HSE06 run on ZnGaSnSb₃ (space group Imm2, No. 44), (100) face, 8.8 Å film finished: N(E) within ~0.2 eV of EF = 0.150 states/eV per atom